Calculated properties

Calculations on orthorhombic In3Y7N2 (No. 65) with r²SCAN yield a net spin moment of 0.0 μB per atom.

Calculations on monoclinic LiOH·H2O (No. 12) with optB86b-vdW yield a net spin moment of 0.0 μB per atom.

Calculations on rhombohedral Cd10Au4As (No. 160) with r²SCAN yield a net spin moment of 0.0 μB per atom.

With HSE06, we obtain for CaW2O6 (Pnma) a net spin moment of 0.1 μB per atom.

With r2SCANh, we obtain for orthorhombic lanthanum tantalum oxynitride (No. 69) a net spin moment of 0.0 μB per atom.

With r²SCAN, we obtain for tetragonal Pt7Mn (No. 123) a net spin moment of 0.0 μB per atom.

Calculations on cubic cadmium aluminum selenide (No. 227) with r²SCAN yield a net spin moment of 0.0 μB per atom.

With r²SCAN, we obtain for cubic Pt4GdCa (No. 216) (remark: the magnetic order is undecided) a net spin moment of 1.2 μB per atom.

With r2SCANh, we obtain for monoclinic Mo3Cs2O10 (No. 15) a net spin moment of 0.0 μB per atom.

Calculations on orthorhombic Pd7La3Ge4 (No. 71) with r²SCAN yield a net spin moment of 0.0 μB per atom.

With r²SCAN, we obtain for filled beta-Mn-type Ni2Mo3N a net spin moment of 0.0 μB per atom.

With r²SCAN, we obtain for hexagonal AlNb2ZrC2 (No. 194) a net spin moment of 0.0 μB per atom.